Compound	System	Method	Remark	IAO partial charge on O in the ground state [e]
Al2O3/Si(001) interface	O atom (bonded to 2 Al at 1.69 to 1.71 Å with an angle of 121°; 2.5 Å into the amorphous Al2O3 from the interface) in a stack	HSE	one small model of the interface	-0.93
a-Al2O3/a-In3GaZn2O8 stack	O atom (bonded to 2 Al at 1.69 to 1.70 Å with an angle of 136°; 3.7 Å from the defect's centre; 1.9 Å into the amorphous Al2O3 from the interface) at an O vacancy (charge +2; 4.2 Å into the amorphous Al2O3 from the interface) in a stack	HSE	one small model of the interface; includes a wider rearrangement of the stack	-0.94
SiO2/Si(110) stack (structure 2)	O atom (bonded to 2 Si at 1.63 Å with an angle of 135°; 4.3 Å into the amorphous SiO2 from the interface) in a stack	HSE	one small model of the interface	-0.91
interface model of orthorhombic Hf0.5Zr0.5O2(100) on a-SiO2	O atom (bonded to 1 H at 0.96 Å, 1 Si at 1.67 Å and 1 Zr at 2.32 Å; bonded to the added H; 0.9 Å into the amorphous SiO2 from the interface) at interstitial H (charge +1; 1.4 Å into the amorphous SiO2 from the interface) in a stack	HSE	one small model of the interface; the alloy is an ordered stand-in	-0.79
GeO2/Ge(001) interface	O atom (bonded to 2 Ge at 1.74 to 1.77 Å with an angle of 118°; 4.0 Å into the amorphous GeO2 from the interface) in a stack	HSE	one small model of the interface	-0.84
monoclinic-phase (001) HfO2 on top of a-SiO2	O atom (bonded to 1 Si at 1.66 Å and 2 Hf at 2.16 to 2.35 Å; 3.1 Å from the defect's centre; 0.4 Å into the monoclinic HfO2 from the interface) at an O vacancy (charge +2; 1.8 Å into the monoclinic HfO2 from the interface) in a stack	HSE	one small model of the interface; atoms move off their sites	-0.88
HfO2/SiO2 on (001) Si0.75Ge0.25 coherently strained to silicon	O atom (bonded to 1 Si at 1.56 Å and 1 Hf at 2.01 Å with an angle of 126°; 0.1 Å into the amorphous HfO2 from the SiO2/HfO2 interface nearest the channel's upper face) in a stack	HSE	one small model of the interface; the alloy is an ordered stand-in	-0.86
nitrided SiO2 on Si0.75Ge0.25(110) strained to Si	O atom (bonded to 2 Si at 1.59 to 1.60 Å with an angle of 147°; 5.8 Å into the amorphous SiO2 from the interface) in a stack	HSE	one small model of the interface	-0.93
HfO2/Si(001) interface	O atom (bonded to 2 Hf at 1.92 to 1.97 Å with an angle of 154°; 5.1 Å into the amorphous HfO2 from the interface) in a stack	HSE	one small model of the interface	-0.71
a-Al2O3/a-InGaZnO4 stack	O atom (bonded to 3 Al at 1.77 to 1.82 Å; 1.4 Å into the amorphous Al2O3 from the interface) in a stack	HSE	one small model of the interface	-0.91
a-SiO2/a-InGaZnO4 stack (model 2)	O atom (bonded to 1 Si at 1.59 Å and 1 In at 2.05 Å with an angle of 128°; 1.8 Å into the amorphous SiO2 from the interface) in a stack	HSE	one small model of the interface	-0.93
a-HfO2/a-InGaZnO4 stack	O atom (bonded to 3 Hf at 2.06 to 2.24 Å; 1.9 Å into the amorphous HfO2 from the interface) in a stack	HSE	one small model of the interface	-0.80